ZrNb4Mn5 in P4/mmm, (101) facet, 11.9 Å thick film by DFT (PBEsol) => magnetization M 0.34 Bohr magnetons per atom
SrSn5 in Immm by DFT-LDA => DOS near E_F (about ±0.2 eV) 0.479 states/eV per atom
SnGe2Si5 in I-42m, neutral Si-on-Ge antisite, 32-atom cell by r2SCAN meta-GGA => calculated largest gap near E_F 0.698 eV, calculated energy of the lowest unoccupied state relative to the highest occupied state 0.698 eV
SiSe2 in P21/c, Re substituting for Si (Re_Si) (site 2 of 2), substitution level 1/8 by HSE06+D3(BJ) => net spin magnetization integrated over the cell 1 μ_B